First-principles data

Nb2O8TiV (Pmmm) was studied in r2SCAN (remark: doubtful: the cells may be in different spin or electronic states, so their differences needn't come from the stated change), where its mean density of states in a window of roughly ±0.4 eV centred on EF equals 0.389 states/eV per atom.